{"compound": "W3SnS4Se4", "space_group": "Pm", "system": "Cl substituting for S (site 1 of 4), 1 in 8", "method": "rVV10", "substitutional energy [eV]": 0.88}
{"compound": "TaW2Mo(0 1 0) surface", "space_group": "Imm2", "system": "t_film = 4.5 Å", "method": "r2SCAN+SOC", "γ_surf [J m-2]": 3.18}
{"compound": "Ba2MgO3", "space_group": "C2/c", "system": "(001) surface, 6.2 Å film", "method": "WC", "valence band maximum below the vacuum level [eV]": 3.52}
{"compound": "Ti4C2GeSn", "space_group": "P-6m2", "system": "substitutional Mg impurity at the Sn site, site fraction 1/4", "method": "BEEF-vdW", "remark": "doubtful", "substitutional energy [eV]": 0.26}
{"compound": "TiMnRh2", "space_group": "P4/mmm", "system": "(110) surface, 6.5 Å film", "method": "DFT-PBEsol", "remark": "doubtful", "spin polarisation of the electronic states near the Fermi level [%]": 16.34}
{"compound": "Cs3F2Cl(10-10) surface", "space_group": "P-3m1", "system": "t_film = 7.6 Å", "method": "SevenNet-l3i5 (machine-learned potential)", "γ_surf [J m-2]": 0.26}
{"compound": "CaRuO4", "space_group": "I41/amd", "system": "substitutional Ir impurity at the Ru site, site fraction 1/8", "method": "MACE-MPA-0 (machine-learned potential)", "remark": "doubtful", "substitutional energy [eV]": 1.78}
{"compound": "Nb2V2CN3", "space_group": "P3m1", "method": "r2SCAN+D3(BJ)", "remark": "doubtful: it includes the strain energy of another functional's geometry", "enthalpy of formation [eV/atom]": -1.09}